| formula | system | functional | remark | result |
|---|---|---|---|---|
| bare (110) face of tungsten | reaction [C2H5S]* + Mo(CO)6 → [C2H5S]Mo(CO)5* + CO at a full inhibitor layer of ethanethiol (bound by EtSH → C2H5S* + ½ H2; 6.1 per nm²), less one molecule per cell,, lateral cell area 1.48 nm², under 10 Pa of gas | transition-state theory on rev-vdW-DF2//r2SCAN+rVV10 | not checked against measurements; an unconfirmed saddle; other bonds change too; with estimated vibrations | log10 of the net rate per site in s⁻¹ at 150 °C, for this reaction in the absence of competing ones -8.4; log10 of the net rate per site in s⁻¹ at 250 °C, for this reaction in the absence of competing ones -7.3; log10 of the net rate per site in s⁻¹ at 350 °C, for this reaction in the absence of competing ones -6.5 |
| amorphous SiO2 with 4.1 OH per nm² | reaction [C4H9O3P]H* + Hf(MeCp)2Me(OMe) → [C4H9O3P]Hf(MeCp)2(OMe)* + CH4 (Hf(MeCp)2Me(OMe) = methoxo(methyl)bis(methylcyclopentadienyl)hafnium) at a full inhibitor layer of butylphosphonic acid (bound by BuPO3H2 + OH* → PC4H10O3* + H2O; 3.4 per nm²), 1.45 nm² cell, gas at 10 Pa | transition-state theory on HSE06-D3(BJ)//r2SCAN+rVV10 | not checked against measurements; a spectator ligand has slipped on or left its metal; from a constrained structure, not a true saddle; one patch of a glass that a learned potential made; the separated products may be too high; the slab has a lower form; the top may be a constrained point on the way into the layer; with estimated vibrations | log10 of the net rate per site in s⁻¹ at 150 °C, for this reaction in the absence of competing ones -11.9; log10 of the net rate per site in s⁻¹ at 250 °C, for this reaction in the absence of competing ones -10.3; log10 of the net rate per site in s⁻¹ at 350 °C, for this reaction in the absence of competing ones -9.3 |
| a-Si3N4 slab terminated by NH2 (4.3 nm⁻²) and NH (4.3 nm⁻²) | reaction Mo(CO)6 → Mo(CO)5* + CO at a full inhibitor layer of 2,2,6,6-tetramethyl-3,5-heptanedione (enol) (bound by Hthd + NH2* → C11H19O2* + NH3; 1.7 per nm²), lateral cell area 1.16 nm², under 10 Pa of gas | transition-state theory on r2SCAN+rVV10 | not checked against measurements; from a constrained structure, not a true saddle; its edge-sharing tetrahedra may be unusually reactive; one patch of a glass that a learned potential made; the final products' energy is unknown; the slab has a lower form; with estimated vibrations | log10 of the net rate per site in s⁻¹ at 150 °C, for this reaction in the absence of competing ones -61.9; log10 of the net rate per site in s⁻¹ at 250 °C, for this reaction in the absence of competing ones -50.2; log10 of the net rate per site in s⁻¹ at 350 °C, for this reaction in the absence of competing ones -42.1 |
| bare a-HfO2 | reaction HfCl4 → HfCl3* + Cl*, lateral cell area 1.19 nm², under 10 Pa of gas | transition-state theory on ωB97M-V//r2SCAN+rVV10 | r2SCAN+rVV10 missed its lab check on sticking probabilities; an unconfirmed saddle; one patch of a glass that a learned potential made; other bonds change too; the adsorbed molecule has a nearly broken bond; the product can fall back, so it assumes a further step that takes 1 s; with estimated vibrations | log10 of the net rate per site in s⁻¹ at 150 °C, for this reaction in the absence of competing ones 2.4; log10 of the net rate per site in s⁻¹ at 250 °C, for this reaction in the absence of competing ones 2.0; log10 of the net rate per site in s⁻¹ at 350 °C, for this reaction in the absence of competing ones 1.7; log10 of the net rate per site in s⁻¹ at 450 °C, for this reaction in the absence of competing ones 1.5 |
| bare (111) face of copper | reaction HfCl4 → HfCl3* + Cl* at a full inhibitor layer of CF3COOH (bound by CF3COOH → C2O2F3* + ½ H2; 6.1 per nm²), lateral cell area 1.48 nm², under 10 Pa of gas | transition-state theory on r2SCAN+rVV10 | not checked against measurements; the inhibitors move aside, over an unknown barrier; the top may be a constrained point on the way into the layer; with estimated vibrations | log10 of the net rate per site in s⁻¹ at 150 °C, for this reaction in the absence of competing ones -16.2; log10 of the net rate per site in s⁻¹ at 250 °C, for this reaction in the absence of competing ones -13.1; log10 of the net rate per site in s⁻¹ at 350 °C, for this reaction in the absence of competing ones -11.0 |
| bare (0001) face of ruthenium | reaction [C2H5O]* + Hf(NEtMe)4 → NEtMe* + [C2H5O]Hf(NEtMe)3 (Hf(NEtMe)4 = tetrakis(ethylmethylamido)hafnium) at a full inhibitor layer of ethanol (bound by EtOH → C2H5O* + ½ H2; 5.7 per nm²), less one molecule per cell,, lateral cell area 1.57 nm², under 10 Pa of gas | transition-state theory on r2SCAN+rVV10 | not checked against measurements; an unconfirmed saddle; the separated products may be too high; the top may be a constrained point on the way into the layer; with estimated vibrations | log10 of the net rate per site in s⁻¹ at 150 °C, for this reaction in the absence of competing ones -13.5; log10 of the net rate per site in s⁻¹ at 250 °C, for this reaction in the absence of competing ones -12.3; log10 of the net rate per site in s⁻¹ at 350 °C, for this reaction in the absence of competing ones -11.4 |
| bare (110) face of molybdenum | reaction MoCl5 → MoCl4* + Cl* at a full inhibitor layer of acetic acid (bound by AcOH → C2H3O* + O* + ½ H2; 3.9 per nm²), less one molecule per cell,, lateral cell area 1.54 nm², under 10 Pa of gas | transition-state theory on rev-vdW-DF2//r2SCAN+rVV10 | not checked against measurements; an upper limit; its electronic state is in doubt; the inhibitors move aside, over an unknown barrier; with estimated vibrations | log10 of the net rate per site in s⁻¹ at 250 °C, for this reaction in the absence of competing ones 4.1; log10 of the net rate per site in s⁻¹ at 400 °C, for this reaction in the absence of competing ones 4.1; log10 of the net rate per site in s⁻¹ at 550 °C, for this reaction in the absence of competing ones 4.0 |
| bare TiN(100) slab | reaction Ru(dmbd)(CO)3 → Ru(CO)3* + dmbd* (Ru(dmbd)(CO)3 = tricarbonyl(2,3-dimethylbutadiene)ruthenium) at a full inhibitor layer of trimethoxy(propyl)silane (bound by Si(nPr)(OMe)3 → SiC5H13O2* + CH3O*; 1.7 per nm²), less one molecule per cell,, lateral cell area 1.78 nm², under 10 Pa of gas | transition-state theory on r2SCAN+rVV10 | not checked against measurements; a by-product's leaving isn't counted; an unconfirmed saddle; its electronic state is in doubt; with estimated vibrations | log10 of the net rate per site in s⁻¹ at 150 °C, for this reaction in the absence of competing ones -1.7; log10 of the net rate per site in s⁻¹ at 250 °C, for this reaction in the absence of competing ones 0.9; log10 of the net rate per site in s⁻¹ at 350 °C, for this reaction in the absence of competing ones 0.6 |
| amorphous Al2O3 film surface with an areal OH density of 7.2/nm² | reaction [C6H13S]* + MoO2Cl2 → Cl* + [C6H13S]MoO2Cl at a full inhibitor layer of hexanethiol (bound by HexSH + OH* → C6H13S* + H2O; 4.5 per nm²), less one molecule per cell,, lateral cell area 1.11 nm², under 10 Pa of gas | transition-state theory on r2SCAN+rVV10 | not checked against measurements; from a constrained structure, not a true saddle; one patch of a glass that a learned potential made; the products lie above the transition state; the separated products may be too high; the slab has a lower form; the top may be a constrained point on the way into the layer; with estimated vibrations | log10 of the net rate per site in s⁻¹ at 250 °C, for this reaction in the absence of competing ones -2.0; log10 of the net rate per site in s⁻¹ at 400 °C, for this reaction in the absence of competing ones -1.6; log10 of the net rate per site in s⁻¹ at 550 °C, for this reaction in the absence of competing ones -1.3 |